{"formula": "WN", "sg": "Pm-3m", "case": "Al interstitial defect", "xc": "RPBE on r2SCAN geometries", "remark": "not checked against measurements", "E_sol(Al) vs. bulk Al [eV]": -1.28}
{"formula": "H-containing amorphous SiOCN (11 at.% H, simulated as Si40O40N18C10H14)", "case": "one HF molecule, deepest energy well in a single cell, centered 2.15 Å from the closest atom of the undisturbed matrix, with a closest contact of 1.58 Å between H and O", "xc": "r2SCAN on r2SCAN+rVV10 geometries", "remark": "not checked against measurements; the glass is a bond-switching model; for the intact gas, which may also react with the glass", "solution energy (relative to the free gas, negative if bound) [eV]": -0.52}
{"formula": "Al3Sc", "sg": "Pm-3m", "case": "Na dopant on an Al site, chemical potentials bounded by the elemental phases or spontaneous vacancy formation, competing compounds not considered", "xc": "r²SCAN", "remark": "not checked against measurements", "defect formation energy of dissolved Na, Al-rich chemical potentials, bulk Na reference [eV]": 1.74, "defect formation energy of dissolved Na, Sc-rich chemical potentials, bulk Na reference [eV]": 1.08}
{"formula": "MoP", "sg": "P-6m2", "case": "Al on Mo's site, rich limits set by the pure elements or spontaneous vacancies, ignoring other compounds", "xc": "RPBE on r2SCAN geometries", "remark": "not checked against measurements", "defect formation energy of dissolved Al, Mo-rich chemical potentials, bulk Al reference [eV]": 2.21, "defect formation energy of dissolved Al, P-rich chemical potentials, bulk Al reference [eV]": 0.95}
{"formula": "Ir dissolved interstitially in amorphous silicon nitride SiN:H with 20% H", "case": "q = 0, ensemble mean over amorphous models, lowest-energy site in each", "xc": "DD-PBE0 on r2SCAN geometries", "remark": "not checked against measurements; the glass is a bond-switching model", "solution energy relative to a free iridium atom [eV]": -4.84}
{"formula": "Re", "sg": "P63/mmc", "case": "Ag substitutional", "xc": "optB86b-vdW on r2SCAN geometries", "remark": "not checked against measurements", "E_sol(Ag) vs. bulk Ag [eV]": 1.73}
{"formula": "MoC", "sg": "P-6m2", "case": "Ru dopant on a C site, chemical potentials bounded by the elemental phases or spontaneous vacancy formation, competing compounds not considered", "xc": "PBEsol on r2SCAN geometries", "remark": "not checked against measurements; may not be converged with the cell's size", "defect formation energy of dissolved Ru, Mo-rich chemical potentials, bulk Ru reference [eV]": 6.66, "defect formation energy of dissolved Ru, C-rich chemical potentials, bulk Ru reference [eV]": 7.11}
{"formula": "TaSi2", "sg": "P6222", "case": "Cu dopant on a Ta site", "xc": "r²SCAN", "remark": "not checked against measurements", "E_sol(Cu), μ_Cu = E_bulk(Cu), μ_Ta = E_bulk(Ta) [eV]": 3.38}